DFT results

DFT (PBEsol) gives lithium orthothiophosphate in I-42m, No. 121 a softest optical mode frequency at q = 0 (negative if unstable) of 90.79 cm-1.
DFT (PBE) predicts that tau-Ni21Ta2B6 has a theoretical lowest unoccupied minus highest occupied band energy on the Brillouin-zone sampling grid (can exceed the band gap, 0 if smaller than 0.1 eV) of 0.00 eV.
DFT (PBE) gives epsilon-Ag2V4O11 in C2/m a theoretical lowest direct bandgap of 0.876 eV.
r2SCAN meta-GGA predicts that GeSi15 in Amm2, No. 38 (+0.5% biaxial strain in the (010) plane) (remark: doubtful) has an electron effective mass of 0.26 m₀.
DFT (PBEsol) predicts that GaAlPSb in P3m1 has a softest optical mode frequency at q = 0 (negative if unstable) of 48.17 cm-1.
DFT (PBE) gives ZnHgSTe in Pmm2, No. 25 (-0.8% biaxial strain in the (001) plane) an energy relative to the unstrained structure of 0.648 meV per atom and an average in-plane stress (σxx + σyy)/2 (tensile > 0) of -0.428 GPa.
AM05 gives Rb2ZrF6 in P-3m1 a theoretical energy band gap of 6.85 eV.
HSE06@PBE predicts that MoW3O12 in Pmm2, No. 25 (+1.5% uniaxial strain along [001]) has a theoretical energy band gap of 2.00 eV.